Within r2SCAN, the (11$\bar{2}$0) facet of silver subfluoride (Ag$_2$F) (#164) (7.4 Å thick film) is found to have a surface energy of 0.79 J/m².
Within PBEsol, Co substituting for Li (site 1 of 2) in Li2TaNbO6 (R3) (1 in 8) is found to have a lattice constant a of 5.119 Å, a lattice constant c of 13.84 Å, a mean distance from the doped site to its 6 nearest neighbours of 2.114 Å and a change in volume per atom of -0.230 %.